DFT results

SnInMn [I4mm, #107] by PBEsol+DMFT -> calculated VBM–CBM gap 0.00 eV
α-cristobalite SiO2 [P41212] by DD-r²SCANH -> calculated VBM–CBM gap 10.52 eV; vs lab value: SiO2 (phase not stated): band gap 9.0 eV (indirect)
Ga3AlP2Sb2 [C2, #5], -3% equibiaxial strain in (100), other strain components zero by HSE06 hybrid DFT -> calculated VBM–CBM gap 1.66 eV
AsOF [Pna21] by r²SCAN50 -> calculated VBM–CBM gap 8.35 eV
TiCdCu2S4 [I-42m, #121], ε_[100] = -0.5%, uniaxial by GLLB-SC -> calculated VBM–CBM gap 1.72 eV
TiC [P-6m2], on the lattice of TiN by DFT-LDA -> calculated VBM–CBM gap 0.00 eV
In3PtLa [Fmm2, #42] by HSE06 hybrid DFT -> calculated VBM–CBM gap 0.00 eV
AuRb3Cl2 [I4/mmm, #139] by r2SCAN meta-GGA -> calculated VBM–CBM gap 3.22 eV